DFT results

r²SCAN gives cubic ZnCuY2 in Fm-3m a reflection dip wavelength λ_dip of 420 nm and a reflectivity at the dip of 36 %.
r²SCAN predicts that Sr4Au3In in Pmm2 has a reflection dip wavelength λ_dip of 410 nm and a reflectivity at the dip of 32 %.
r²SCAN gives SrLaAgSi3 in Fmmm a reflection dip wavelength λ_dip of 690 nm and a reflectivity at the dip of 38 %.
r2SCAN+rVV10 gives hexagonal PdLaSb in P6_3/mmc a reflection dip wavelength λ_dip of 500 nm and a reflectivity at the dip of 37 %.
r2SCAN+rVV10 predicts that orthorhombic PaSe5 in Cmcm has a reflection dip wavelength λ_dip of 680 nm and a reflectivity at the dip of 28 %.
r²SCAN predicts that hexagonal Ir3YB2 in P6/mmm has a reflection dip wavelength λ_dip of 690 nm and a reflectivity at the dip of 51 %.
r²SCAN predicts that Ca2Ir2P in C2/c has a reflection dip wavelength λ_dip of 520 nm and a reflectivity at the dip of 39 %.
r²SCAN predicts that tetragonal Sn4ZnAu3Sr2 in P-4m2 has a reflection dip wavelength λ_dip of 700 nm and a reflectivity at the dip of 46 %.
r²SCAN gives BaPdCu2Ga4 in R-3m a reflection dip wavelength λ_dip of 430 nm and a reflectivity at the dip of 44 %.
r2SCAN+rVV10 predicts that La3NSe2 in C2/c has a reflection dip wavelength λ_dip of 620 nm and a reflectivity at the dip of 10 %.
r²SCAN gives tetragonal ZnIrNiHf in I-4m2 a reflection dip wavelength λ_dip of 420 nm and a reflectivity at the dip of 43 %.
r²SCAN predicts that SrCu6Si4 in P-6m2 has a reflection dip wavelength λ_dip of 400 nm and a reflectivity at the dip of 46 %.